crystal & symmetry & case & functional & work function [eV] \\
\hline
Pd2Sn3 & P63/mmc & (0001) surface, 19.5 Å film & DFT-r2SCAN & 4.0 \\
In2LaPd4(101) surface & I4/mmm & 4.4 Å film & DFT-PBEsol & 4.4 \\